Computed values

We ran r²SCAN on a Ga atom (bonded to 4 O; 3.92 Å from the defect) at an O vacancy holding two H (charge 0; as two H on metals; the missing O was bonded to 3 In and 1 Zn; nearest metals In at 2.1 Å, In at 2.3 Å, Zn at 2.3 Å, In at 2.4 Å and Zn at 2.9 Å) in am-InGaZnO4 (remark: such values missed their lab check; a learned potential made the glass; includes a lasting rearrangement of the glass) and found that its NQCC C_Q for Ga-71 is -7.6 MHz and its quadrupolar asymmetry parameter ηQ is 0.39.